Within hybrid DFT (HSE06), a Ca<sub>Al</sub>-C<sub>N</sub> pair in AlN (charge +1, spin 1/2, about Cs symmetry, nucleus: N with 4 Al at 1.85 to 1.90 Å, 2.82 Å from the atom with the most spin, mean of 2 alike) (remark: this charge is never the stable one) is found to have a p-projected spin magnetization within the atom's PAW sphere of 0.045 electrons.
Within hybrid DFT (HSE06), Hf-site vanadium in tetragonal HfSiO<sub>4</sub> (I4<sub>1</sub>/amd) (charge -2, spin 3/2, about C2v symmetry, nucleus: O with 1 Si at 1.60 Å, 1 Hf at 2.16 Å and 1 V at 2.22 Å, 2.22 Å from the atom with the most spin, mean of 2 alike) is found to have a p-projected spin magnetization within the atom's PAW sphere of 0.002 electrons.